Computed values

Hf4VS6Se4 (P3m1); HSE06+D3(BJ) (remark: doubtful: the run may have ended in a false, metastable or unconverged electronic or spin state); theoretical band gap 0.0 eV
Sr2CdBr6 (No. 162), at 1.5 gigapascals; rVV10 (remark: without LO-TO splitting); highest zone-center phonon frequency 165 cm-1
Sr2Cu3Ge (No. 166), at the lattice parameters of Sr2Pd3Ge; hybrid DFT (HSE06); density of states within about 0.2 eV of the Fermi level 0.376 states/eV per atom
Li3VS2Se2 (Cmm2); PBEsol+DMFT; largest lasting moment of a d shell in the paramagnet 0.000 μB; largest instantaneous moment of a d shell 1.703 μB
Nb3Cr (No. 71); hybrid DFT (HSE06); formation energy 0.3 eV/atom
famatinite Cu3SbS4 (No. 121), ε_biax = +2.4% in the (100) plane; hybrid DFT (HSE06) (remark: doubtful); theoretical smallest direct gap 0.720 eV; vs experiment: unstrained Cu3SbS4 (famatinite, I-42m): band gap 0.74 eV (298 K)
HgHfBr6 (No. 148), at the lattice parameters of HgHfCl6; DFT-PBEsol; mean distance to the nearest neighbour 2.572 Å; mean distance from the Br site to its 2 nearest neighbours 2.635 Å
SrMnGe (No. 129); WC; net magnetic moment 0.7 μB/atom
Ca3Ag2Al (No. 123); AM05; formation energy -0.2 eV/atom
Al3GaP2Sb2 (Pm); TM; hole mass (harmonic mean over directions) 0.307 m_e; energy of mixing from Al2PSb and Ga2PSb in the Pmc21 structure 0.434 meV/atom
GaSc3Se3Te3 (Pm); DFT (LDA); theoretical band gap 0.2 eV
Fe2CoB2 (No. 10); PBEsol+SOC; net magnetic moment 1.0 μB/atom
Mg2LaYZn4In2 (C222); PET-OMat-S (machine-learned potential); transverse speed of sound in a polycrystal 2.072 km/s; elastic Debye temperature 245.9 K
CuPt-ordered Ga2AsSb (R3m); DFT-PBEsol; volume 26 Å³/atom
TiWCoCu (No. 47), ε_[001] = -1%, uniaxial; DFT (r2SCAN); longest distance from Ti to its first shell of neighbours 2.706 Å
CrB-type yttrium monosilicide; hybrid DFT (HSE06); volume 22 Å³/atom